Calculated properties

At the r2SCAN level, BaVN3 (Cmcm, no. 63) shows a solar absorptance αs (opaque) of 63 %, a daylight transmittance of a 10 nm film of 38 %, a bandwidth of hyperbolic dispersion of 0.00 eV and a mean ε2 over 800–2500 nm (interband only, no Drude term) of 7.0.

According to r2SCAN+rVV10, ZnC (P6_3/mmc, no. 194) has a solar absorptance αs (opaque) of 47 %, a daylight transmittance of a 10 nm film of 62 %, a bandwidth of hyperbolic dispersion of 1.42 eV and a mean ε2 over 800–2500 nm (interband only, no Drude term) of 9.5.

According to r2SCAN, CrFeAlB2 (Amm2, no. 38) has a solar absorptance αs (opaque) of 51 %, a daylight transmittance of a 10 nm film of 24 %, a bandwidth of hyperbolic dispersion of 0.00 eV and a mean ε2 over 800–2500 nm (interband only, no Drude term) of 24.

According to r2SCAN, Gd2SnH2 (I4/mmm, no. 139) has a solar absorptance αs (opaque) of 52 %, a daylight transmittance of a 10 nm film of 28 %, a bandwidth of hyperbolic dispersion of 0.00 eV and a mean ε2 over 800–2500 nm (interband only, no Drude term) of 22.

At the r2SCAN level, Ba3Sn4Ge2 (C2/m, no. 12) shows a solar absorptance αs (opaque) of 53 %, a daylight transmittance of a 10 nm film of 22 %, a bandwidth of hyperbolic dispersion of 0.00 eV and a mean ε2 over 800–2500 nm (interband only, no Drude term) of 12.